Simulation summary

Within HSE, RhIr$_{4}$(10$\bar{1}$1) surface [R$\bar{3}$m, no. 166] (4.7 Å film) is found to have a calculated band gap of 0.00 eV.
Within HSE, the (001) surface of Pd3AsSe [C2/m] (12.8 Å film) is found to have a near-Fermi-level density of states (DOS, window half-width ≈ 0.2 eV) of 0.399 states/eV per atom.
Within PBEsol+D3(BJ), Ga$_{3}$InSe$_{4}$ [P2/m, no. 10] is found to have a CBM effective mass of 0.11 mₑ.
Within rev-vdW-DF2, Cl at the Se position (site 4 of 6) in Pt$_{5}$Se$_{6}$Te$_{4}$ [P3m1, no. 156] (1 in 18) (remark: doubtful: it includes the strain energy of another functional's geometry) is found to have a substitution energy of 0.13 eV.